Simulation summary

Q: What does BLYP give for the (10-11) surface of Ag4Sn2Se5 [R-3m] (3.6 Å film)?
A: The work function is 5.05 eV.

Q: What does PBEsol+SOC give for the tetragonal UCoP2 (100) surface [P4/nmm] (3.7 Å film)?
A: The work function is 4.41 eV.

Task: estimate the DFT-PBEsol result for the rhombohedral Ti2FeCoSb2 (11-20) surface [R3m] (4.1 Å film).
Answer: work function 4.12 eV

Q: What does DFT (LDA) give for the orthorhombic VCr2 (010) surface [Cmcm] (18.2 Å film)?
A: The work function is 4.70 eV.

Task: estimate the DFT-HSE06 result for the tetragonal SrLa2 (110) surface [I4/mmm] (13.2 Å film).
Answer: work function 2.63 eV

Task: estimate the DFT-PBEsol result for the (11-20) surface of ZrNbAlC [P-6m2] (7.9 Å film).
Answer: work function 3.30 eV

Task: estimate the MS-B86bl result for a (100) film of YbCuSb2 (about 13 Å thick).
Answer: work function 3.72 eV

Q: What does BEEF-vdW give for the tetragonal BaZn3Ga (100) surface [I4mm] (4.5 Å film)?
A: The work function is 3.14 eV.

Task: estimate the DFT-PBEsol result for a (100)-oriented slab of CaCu9Cd2 (about 8 Å thick, with Zn for the outermost Cd).
Answer: work function 4.55 eV

Task: estimate the DFT-r2SCAN result for the hexagonal NbCrGaC (11-20) surface [P63mc] (7.5 Å film) (remark: doubtful).
Answer: work function 3.81 eV

Q: What does DFT-HSE06 give for the (101) surface of SrCu4Ga4 [I4/m] (7.9 Å film)?
A: The work function is 4.33 eV.

Q: What does DFT-r2SCAN give for a two-dimensional structure of monoclinic W2O3I4 [C2/m] (2 layers)?
A: The work function is 4.83 eV.

Task: estimate the DFT-HSE06 result for the tetragonal Sr8Ca (100) surface [I4/mmm] (12.4 Å film).
Answer: work function 2.58 eV

Task: estimate the r2SCAN+SOC result for the (100) surface of Zr2Ti3Ge4 [P21/c] (13.0 Å film).
Answer: work function 4.78 eV

Task: estimate the DFT-r2SCAN result for the monoclinic YCuSi3 (100) surface [P2/m] (7.9 Å film).
Answer: work function 4.19 eV

Q: What does optB88-vdW give for the cubic PtGe2 (110) surface [Fm-3m] (10.6 Å film)?
A: The work function is 4.82 eV.